Calculated properties

## ilmenite-type CuVO3 [R-3]
r²SCAN results
density: 5.47 g/cm³
energy above competing phases: -4 meV/atom
cohesive energy: 5.33 eV/atom

## ScZr3N4 [Pm-3m, #221]
r²SCAN results
density: 6.55 g/cm³
energy above competing phases: 5 meV/atom
cohesive energy: 7.06 eV/atom
states at Fermi level: 0.28 per eV per atom

## As2Te2Se [R-3m, #166]
r²SCAN+rVV10 results
density: 6.01 g/cm³
energy above competing phases: -1 meV/atom
cohesive energy: 2.80 eV/atom

## Pb2Mn2CrO9 [P-1, #2]
r²SCAN+U results
density: 6.51 g/cm³
energy above competing phases: -6 meV/atom

## SbSiTe3 [R-3, #148]
r²SCAN+rVV10 results
density: 5.46 g/cm³
energy above competing phases: -25 meV/atom
cohesive energy: 3.16 eV/atom

## NiGa2Se4 [P-3m1]
r²SCAN results
density: 5.24 g/cm³
energy above competing phases: -17 meV/atom
cohesive energy: 3.54 eV/atom

## Ni3CrTe4 [P-43m, #215]
r²SCAN results
density: 6.74 g/cm³
energy above competing phases: 100 meV/atom
cohesive energy: 3.48 eV/atom
states at Fermi level: 0.66 per eV per atom

## Ti5Al11 [P4mm, #99]
r²SCAN results
density: 3.55 g/cm³
energy above competing phases: 17 meV/atom
cohesive energy: 4.38 eV/atom
states at Fermi level: 0.39 per eV per atom

## K2NaFeO3 [Cmce]
r²SCAN results
density: 2.95 g/cm³
energy above competing phases: 106 meV/atom
cohesive energy: 3.84 eV/atom

## Zr2Ni7 [C2/m]
r²SCAN results
density: 8.66 g/cm³
energy above competing phases: -6 meV/atom
cohesive energy: 5.29 eV/atom
states at Fermi level: 0.79 per eV per atom

## Pb4Bi2Se7 [C2/m]
r²SCAN+rVV10 results
density: 7.74 g/cm³
energy above competing phases: 51 meV/atom
cohesive energy: 3.33 eV/atom

## SnV16Si7O56 [R-3]
r²SCAN results
density: 3.07 g/cm³
energy above competing phases: 52 meV/atom
cohesive energy: 5.92 eV/atom

## CaCuPb3 [Cmmm, #65]
r²SCAN results
density: 8.54 g/cm³
energy above competing phases: 165 meV/atom
cohesive energy: 3.05 eV/atom
states at Fermi level: 0.37 per eV per atom

## TiCo [Pm-3m, #221], ISPIN = 1
r²SCAN+rVV10 results
density: 6.96 g/cm³
cohesive energy: 5.21 eV/atom
states at Fermi level: 1.399 per eV per atom

## Sr3Sn4Bi [I4/mcm, #140]
r²SCAN+rVV10 results
density: 6.16 g/cm³
energy above competing phases: -1 meV/atom
cohesive energy: 3.51 eV/atom
states at Fermi level: 0.53 per eV per atom

## Pd5Se8 [F-43m, #216]
r²SCAN+rVV10 results
density: 6.84 g/cm³
energy above competing phases: 49 meV/atom
cohesive energy: 3.66 eV/atom
states at Fermi level: 0.33 per eV per atom

## Ti8C5 [R-3m, #166]
r²SCAN results
density: 4.58 g/cm³
energy above competing phases: 21 meV/atom
cohesive energy: 6.66 eV/atom
states at Fermi level: 0.34 per eV per atom

## Sc4TiN5 [I4/m]
r²SCAN results
density: 4.54 g/cm³
cohesive energy: 6.60 eV/atom
states at Fermi level: 0.175 per eV per atom

## cubic perovskite lanthanum titanium trioxide
r²SCAN results
density: 6.40 g/cm³
energy above competing phases: 43 meV/atom
cohesive energy: 6.90 eV/atom
states at Fermi level: 0.41 per eV per atom

## 4H-strontium manganite
r²SCAN results
density: 5.46 g/cm³
energy above competing phases: -34 meV/atom
cohesive energy: 5.34 eV/atom

## MgNi2O4 [I4_1/amd, #141]
r²SCAN+U results
density: 4.90 g/cm³
energy above competing phases: 37 meV/atom

## PbCd2I6 [R-3, #148]
r²SCAN+rVV10 results
density: 5.78 g/cm³
energy above competing phases: 9 meV/atom
cohesive energy: 2.32 eV/atom

## CaTi4N6 [Cmcm, #63]
r²SCAN results
density: 4.49 g/cm³
energy above competing phases: -1 meV/atom
cohesive energy: 6.19 eV/atom

## Mg18Hg17GaS36 [C2, #5]
r²SCANh results
density: 4.86 g/cm³
energy above competing phases: 49 meV/atom

## BaAg2SiSe4 [I-42m, #121]
r²SCAN+rVV10 results
density: 5.61 g/cm³
energy above competing phases: -10 meV/atom
cohesive energy: 3.93 eV/atom
measured: density = 5.631 g/cm³ (tetragonal, calculated from X-ray cell)

## K2SrZn2O4 [C2/m, #12]
r²SCAN results
density: 3.95 g/cm³
energy above competing phases: 9 meV/atom
cohesive energy: 3.83 eV/atom

## Ca26ZnO27 [Fm-3m, #225]
r²SCAN0 results
density: 3.51 g/cm³

## Hg8Te7S [F-43m, #216]
r²SCAN+rVV10 results
density: 7.83 g/cm³
energy above competing phases: 21 meV/atom
cohesive energy: 1.81 eV/atom
states at Fermi level: 0.01 per eV per atom

## Au5ZnGa [Cmcm, #63]
r²SCAN results
density: 15.34 g/cm³
energy above competing phases: 23 meV/atom
cohesive energy: 3.19 eV/atom
states at Fermi level: 0.27 per eV per atom

## LaNi2Si2 [I4/mmm, #139]
r²SCAN results
density: 6.37 g/cm³
energy above competing phases: -9 meV/atom
cohesive energy: 5.29 eV/atom
states at Fermi level: 0.72 per eV per atom

## TaNbC2 [R-3m, #166]
r²SCAN+rVV10 results
density: 11.11 g/cm³
energy above competing phases: 18 meV/atom
cohesive energy: 8.33 eV/atom
states at Fermi level: 0.33 per eV per atom

## MgZrAg [P4/nmm]
r²SCAN results
density: 6.06 g/cm³
energy above competing phases: 4 meV/atom
cohesive energy: 3.56 eV/atom
states at Fermi level: 0.32 per eV per atom